Simulation summary

| Formula | Symmetry | System | Method | Result |
|---|---|---|---|---|
| Nb2CN | P-3m1 | neutral C vacancy, under +2% of biaxial strain in the (0001) plane, 36-atom cell | GGA-PBE | D(E) averaged from about 0.4 eV below to about 0.4 eV above E_F 0.439 states/eV per atom |
| NbMoAlC | P-6m2 | Cd substituting for Al (next to 6 Al and 6 Nb), 12.5% Cd | revPBE | D(E) averaged from about 0.4 eV below to about 0.4 eV above E_F 0.484 states/eV per atom |
| RhCo | P-6m2 | - | LDA (VWN) | D(E) averaged from about 0.4 eV below to about 0.4 eV above E_F 1.344 states/eV per atom; degree of spin polarisation around E_F -0.54 %; maximum atom-resolved spin moment 1.754 μ_B |
| Zr2Ti2Si3Ge | P1 | neutral interstitial oxygen atom, 32-atom cell | GGA-PBEsol | D(E) averaged from about 0.4 eV below to about 0.4 eV above E_F 0.425 states/eV per atom |